DFT results

formula & space group & case & method & remark & result \\
\hline
Sm$_2$Pr$_3$Ge$_3$ & P6$_3$/mcm, No. 193 & - & DFT-r2SCAN & - & atomic volume 28.3 Å³ per atom \\
Ta2O5 & C2/m & (001) surface & r2SCAN+rVV10 & - & surface energy per unit area 1.22 J m-2 \\
AlCuTeS & Pmc2$_1$, No. 26 & - & DD-RSH-CAM with spin-orbit coupling & - & theoretical energy gap 1.28 eV \\
Sc2AlSb3O12 & P21/c & - & r2SCAN+rVV10 & - & conduction-band effective mass 0.45 m₀ \\
CoFeTaTiAs$_2$ & Pmn2$_1$, No. 31 & - & r2SCAN, under hydrostatic pressure & - & bulk modulus B under hydrostatic conditions 193 GPa \\
Sc2S3 & Fddd & - & the study of doping limits (r2SCAN, against HSE06's band edges) & - & p-type pinning level E$_{pin}$ − E$_{VBM}$ 0.67 eV; n-type doping limit (E$_{CBM}$ − E$_F$) -0.73 eV; lesser of the p-type doping limit above E$_V$ and the n-type doping limit below E$_C$ -0.73 eV \\
NaInSi2O6 & C2/c & - & DFT-HSE06 & - & theoretical energy gap 5.58 eV \\
Hg$_2$PtPd(131) surface & Cmcm, No. 63 & - & DFT-r2SCAN & - & E$_{vac}$ − E$_F$ 4.74 eV \\
In$_5$Tl$_4$NaSe$_{10}$ & I4/mcm, No. 140 & - & r2SCAN+rVV10 & - & theoretical density 6.67 g/cm³; decomposition energy ΔE$_d$ (compound minus competing phases) 14 meV per atom; cohesive energy 3.25 eV atom⁻¹ \\
ReTaBaO$_7$ & R$\bar{3}$, No. 148 & - & DFT-r2SCAN & with most of the surface rearranged & mean surface energy of the equilibrium morphology 0.28 J m-2; area fraction of the dominant facet family in the Wulff shape 47 %; flatness of the minimum-surface-energy crystal shape 2.25; Wulff shape elongation 1; sphericity of the Wulff shape 0.81; ΔE$_f$ (5 nm particle) -2.600 eV atom⁻¹ \\
Zn$_2$Cd$_3$Mg$_3$S$_8$ & R3m, No. 160 & - & r2SCAN+rVV10 & - & ΔH$_f$ -1.14 eV atom⁻¹ \\
Pd20Sn13 & C2 & - & DFT-r2SCAN & - & total magnetic moment per atom 0.00 μB per atom \\
IrRh$_{15}$As$_8$ & P$\bar{4}$2m, No. 111 & - & DFT-r2SCAN & - & theoretical density 10.50 g/cm³; decomposition energy ΔE$_d$ (compound minus competing phases) 13 meV per atom; cohesive energy 5.15 eV atom⁻¹; electronic DOS g(E$_F$) 0.32 per eV per atom \\
Ga$_2$TaLi & P4/mmm, No. 123 & - & DFT-PBEsol & - & theoretical energy gap 0.00 eV \\
InRbTe$_2$(211) surface & I4/mcm, No. 140 & - & r2SCAN+rVV10 & - & surface energy per unit area 0.35 J m-2 \\
Zn$_4$MgS$_5$ & I$\bar{4}$m2, No. 119 & - & DFT-HSE06 & - & theoretical E$_g$^dir 3.53 eV \\
SmGaN & P4/nmm & neutral Ga vacancy & DFT-r2SCAN & 4f moments left out & vacancy-induced change in total magnetic moment 0.00 μ_B \\
Ti$_4$Li$_3$Cl$_{11}$ & P3, No. 143 & - & rev-vdW-DF2 & - & atomic volume 20.5 Å³ per atom \\
GaAgCa$_2$Te$_4$ & I$\bar{4}$2m, No. 121 & - & DFT-HSE06 & - & theoretical E$_g$^dir 2.23 eV; theoretical band gap with SOC 1.94 eV \\
AlCaLiN$_2$(11$\bar{1}$) surface & P$\bar{1}$, No. 2 & - & DFT-r2SCAN & may be polar & surface energy per unit area 1.44 J m-2 \\
Li2SrGe & Pmmn & - & DFT-r2SCAN & - & ΔH$_f$ -0.49 eV atom⁻¹ \\
Cu$_4$MgSc$_3$ & Im$\bar{3}$m, No. 229 & - & DFT-r2SCAN & - & average energy of a set of vacancies 1.11 eV \\
Mg$_7$Ba$_6$F$_{26}$ & Immm, No. 71 & - & DFT-HSE06 & - & theoretical E$_g$^dir 9.41 eV \\
Zr$_2$O$_3$Te & P2$_1$/c, No. 14 & - & r2SCAN+rVV10 & - & shear modulus 44 GPa; E 109 GPa \\
SnMgLiNaSe$_4$ & I$\bar{4}$, No. 82 & - & DFT-HSE06 & - & theoretical E$_g$^dir 2.95 eV; theoretical band gap with SOC 2.86 eV \\
Al$_2$IrMg(111) surface & Fm$\bar{3}$m, No. 225 & - & learned potential, on a structure that it relaxed and DFT didn't & - & ML-potential ΔE$_{ads}$(CO) on the ML-relaxed, not DFT-relaxed, structure -0.53 eV \\
ScLuN$_2$ & R$\bar{3}$m, No. 166 & - & DD-r2SCANH with spin-orbit coupling & - & E$_g$^dir − E$_g$ (DD-r2SCANH) 0.83 eV \\
Au$_2$Bi$_4$O$_9$ & P$\bar{4}$2$_1$c, No. 114 & - & DFT-r2SCAN & - & shear modulus 28 GPa; E 72 GPa \\
ScGa(BO3)2 & R-3 & - & DFT-r2SCAN & - & incompressibility 194 GPa \\
Ga$_2$InTe$_3$(001) surface & C2/m, No. 12 & - & r2SCAN+rVV10 & - & ionisation energy 5.30 eV \\
K2H2C(OH)2 & P-1 & - & r2SCAN+rVV10 & - & theoretical density 1.76 g/cm³; decomposition energy ΔE$_d$ (compound minus competing phases) 68 meV per atom; cohesive energy 3.72 eV atom⁻¹ \\
Al15Ti8NbO40 & Pm & - & DFT-HSE06 & - & ΔH$_f$ -3.11 eV atom⁻¹ \\